With r2SCAN+rVV10, we obtain for the band of the Si-H stretch of SiH bonded to three Si (2 modes per cell) at the reacting site before the step BH3(g) + H* → BH2* + H2(g) (at a surface Si atom) on H-covered Si(001)-2×1 (2.4 nm² cell) a mean bond distance of the stretching bonds of 1.493 angstrom and a k∥ (Cartesian, interatomic, along the bond) of 16.1 eV/Å².

With rev-vdW-DF2, we obtain for the band of the antisymmetric C-H stretch of CH2 bonded to C and N (2 modes per cell) at the reacting site after the step O-H* + Hf(NEtMe)4 → O-Hf(NEtMe)3* + HNEtMe on a-SiO2 terminated by OH at an areal density of 4.1 nm⁻² (1.5 nm² surface cell) (remark: one small patch, and a learned potential made the glass; the product may have lower forms) a mean bond distance of the stretching bonds of 1.111 angstrom.